DFT results

Q: What does ωB97M-V//ωB97X-D3(BJ) give for gaseous AuCl(PF3) (name: chloro(trifluorophosphine)gold)?
A: The phosphorus 3p content of the orbital containing the added electron in the relaxed negative ion is 55 %, the fluorine 2p content of the orbital containing the added electron in the relaxed negative ion is 23 %, the phosphorus 3s content of the orbital containing the added electron in the relaxed negative ion is 8 %, the gold 6s content of the orbital containing the added electron in the relaxed negative ion is 4 %, the proportion of the added electron's orbital lying outside the occupied shells of the free atoms at the optimized anion geometry is 4 % and the r_rms of the extra electron's orbital in the relaxed anion is 1.8 angstrom.

Task: estimate the ωB97M-V//ωB97X-D3(BJ) result for gaseous PH2 (name: phosphorus dihydride).
Answer: phosphorus 3p content of the orbital containing the added electron in the relaxed negative ion 98 % and r_rms of the extra electron's orbital in the relaxed anion 1.7 angstrom

Q: What does ωB97M-V//ωB97X-D3(BJ) give for gaseous P2H4 (name: diphosphane) (remark: the ion is at best metastable)?
A: The phosphorus 3p content of the orbital containing the added electron in the relaxed negative ion is 92 %, the proportion of the added electron's orbital lying outside the occupied shells of the free atoms at the optimized anion geometry is 5 % and the r_rms of the extra electron's orbital in the relaxed anion is 2.6 angstrom.

Task: estimate the ωB97M-V//ωB97X-D3(BJ) result for gaseous P(tBu)Cl2 (name: (tert-butyl)dichlorophosphine).
Answer: phosphorus 3p content of the orbital containing the added electron in the relaxed negative ion 67 %, chlorine 3p content of the orbital containing the added electron in the relaxed negative ion 25 % and r_rms of the extra electron's orbital in the relaxed anion 1.9 angstrom